Computed values

| Formula | System | Functional | Remark | Result |
|---|---|---|---|---|
| aminated monoclinic HfO₂(001) (bridging NH₂: 3.8 nm⁻², bridging OH: 3.8 nm⁻²) | Cl atom (bonded to B; accepting an H bond from N; one of 2 alike) of intact adsorbed BCl3, surface coverage 0.95 nm⁻² | HSE06 ΔSCF on r2SCAN+rVV10 geometries | not checked against measurements; the surface is metastable, as it has a lower form | E_B(Cl 2p3/2) − E_B(Cl 2p3/2, Cl bonded to B in BCl₃ gas) -3.39 eV |
| a-SiO₂ (4.1 OH/nm²) | Cl atom (bonded to Mo; accepting 2 H bonds from O; one of 5 alike) of intact adsorbed MoCl5, surface coverage 0.69 nm⁻² | r2SCAN ΔSCF on r2SCAN+rVV10 geometries | not checked against measurements; one small patch, and a learned potential made the glass; the surface is metastable, as it has a lower form | E_B(Cl 2p3/2) − E_B(Cl 2p3/2, Cl bonded to H in HCl gas) -2.49 eV; Cl 2p3/2 binding-energy shift excluding final-state relaxation, relative to Cl bound to H in gaseous HCl 0.23 eV; final-state component ΔE_final of the Cl 2p3/2 shift from Cl bonded to H in HCl gas -2.72 eV |
| (10-10) surface of AlN with one OH group bound to each outermost aluminum atom and one hydrogen atom to each outermost nitrogen atom | Cl atom (bonded to Al; accepting an H bond from O; one of 3 alike) of intact adsorbed AlCl3, surface coverage 1.08 nm⁻² | PBEsol ΔSCF on r2SCAN+rVV10 geometries | not checked against measurements; the surface is metastable, as it has a lower form; a bond of the surface opens | E_B(Cl 2p3/2) − E_B(Cl 2p3/2, Cl bonded to Al in AlCl₃ gas) -2.86 eV |
| clean rutile-SnO₂(110) slab | Cl atom (bonded to Sn of the surface) of reacted SiMe3Cl (split into C3H9Si (on O) and Cl (on Sn)), surface coverage 0.78 nm⁻² | r2SCAN ΔSCF on r2SCAN+rVV10 geometries | not checked against measurements; other products may be lower | core-level shift (CLS) of Cl 2p3/2 with respect to Cl bound to Si in the free chlorotrimethylsilane molecule -1.05 eV; initial-state part of the Cl 2p3/2 shift (relative to Cl bonded to Si in gaseous SiMe3Cl) 0.56 eV; final-state (screening) part of the Cl 2p3/2 shift (relative to Cl bonded to Si in gaseous SiMe3Cl) -1.61 eV |
| bare Si₀.₅Ge₀.₅(100) slab with surface dimers buckled in a p(2 × 2) pattern | Cl atom (in BCl2; bonded to B; one of 2 alike) of reacted BCl3 (split into BCl2 (on Ge) and Cl (on Si)), surface coverage 0.82 nm⁻² | HSE06 ΔSCF on r2SCAN+rVV10 geometries | not checked against measurements; one random arrangement of the alloy; other products may be lower | E_B(Cl 2p3/2) − E_B(Cl 2p3/2, Cl bonded to B in BCl₃ gas) -1.88 eV |
| fluorinated wurtzite ZnO(10-10), with 11.9 F per nm² | Cl atom (bonded to Mo) of intact adsorbed MoO2Cl2, coverage 0.75 per nm² | HSE06 ΔSCF on r2SCAN+rVV10 geometries | not checked against measurements; the surface is metastable, as it has a lower form; partly dissociated, with a bond stretched by over 18%; at best metastable, as a reacted form is lower; a bond of the surface opens | E_B(Cl 2p3/2) − E_B(Cl 2p3/2, Cl bonded to Mo in MoO₂Cl₂ gas) -1.27 eV |
| θ-TaN(0001), with a full layer of NH in the places of the next N | Cl atom (in Cl3H2NTa; bonded to Ta; accepting 2 H bonds from N; one of 3 alike) of the adsorbed product of the step N-TaCl4* + NH2 → N-TaCl3(NH2)* + Cl (earlier: TaCl5 binds at N-H and loses Cl as HCl), coverage 1.12 per nm² | r2SCAN ΔSCF on r2SCAN+rVV10 geometries | not checked against measurements; an idealized termination; the slab is probably too thin, so it may be 0.4 eV off; the product may have lower forms | ΔE_B(Cl 2p3/2) + Φ(adsorbate-free surface), relative to the average over 5 Cl bonded to Ta in gaseous TaCl₅ -4.23 eV; initial-state part of the Cl 2p3/2 shift (relative to Cl bonded to Ta in gaseous TaCl5, a mean over 5 such atoms, after adding the adsorbate-free surface's work function) -2.56 eV; final-state (screening) part of the Cl 2p3/2 shift (relative to Cl bonded to Ta in gaseous TaCl5, a mean over 5 such atoms, after adding the adsorbate-free surface's work function) -1.67 eV |
| clean GaN(10-10) | Cl atom (bonded to Al, and to Ga of the surface) of intact adsorbed AlMe2Cl, surface coverage 1.01 nm⁻² | HSE06 ΔSCF on r2SCAN+rVV10 geometries | not checked against measurements; at best metastable, as a reacted form is lower | Cl 2p3/2 BE shift from gas-phase Al(CH3)2Cl Cl bonded to Al -0.99 eV |
| hydroxylated anatase TiO₂(001) slab with 4.7 terminally bound OH per nm² of surface | Cl atom (in ClHOTi; bonded to Ti) of the adsorbed product of the step (O)2TiCl2* + H2O → (O)2TiCl(OH)* + HCl (earlier: TiCl4 binds at O-H and loses Cl as HCl, then the grafted group loses Cl as HCl to another O-H), surface coverage 0.78 nm⁻² | HSE06 ΔSCF on r2SCAN+rVV10 geometries | not checked against measurements; the real surface's full reconstruction is left out; the product may have lower forms | E_B(Cl 2p3/2) − E_B(Cl 2p3/2, Cl bonded to Ti in TiCl₄ gas) -1.77 eV |
| bare, unpassivated (-111) surface of the monoclinic polymorph of ZrO₂ | Cl atom (bonded to 2 Zr of the surface) of reacted SiMe2Cl2 (split into C2H6ClSi (on O and Zr) and Cl (on Zr)), surface coverage 0.75 nm⁻² | PBEsol ΔSCF on r2SCAN+rVV10 geometries | not checked against measurements; other products may be lower | core-level Cl 2p3/2 binding-energy shift (relative to Cl bonded to Si in gaseous SiMe2Cl2) -2.39 eV |
| bare Ge(100), with buckled dimers (p(2×2)) | Cl atom (in Cl3Si; bonded to Si; one of 3 alike) of the adsorbed product of the step SiCl3* → SiCl2* + Cl* (earlier: Si2Cl6 dissociates at its bond to SiCl3; SiCl3 = trichlorosilyl), coverage 0.78 per nm² | PBEsol ΔSCF on r2SCAN+rVV10 geometries | not checked against measurements; the product may have lower forms | E_B(Cl 2p3/2) − E_B(Cl 2p3/2, Cl bonded to Si in Si₂Cl₆ gas) -2.11 eV |
| clean β-Si₃N₄(0001) slab | Cl atom (bonded to N of the surface) of reacted ClF3 (split into Cl (on N) and 3 × F (on Si)), surface coverage 0.67 nm⁻² | PBEsol ΔSCF on r2SCAN+rVV10 geometries | not checked against measurements; the surface is metastable, as it has a lower form; other products may be lower; less sure, as electrons probably drifted into a level that the hole pulls down | Cl 2p3/2 binding energy shift relative to Cl bonded to 3 F in gas-phase ClF₃ -6.36 eV |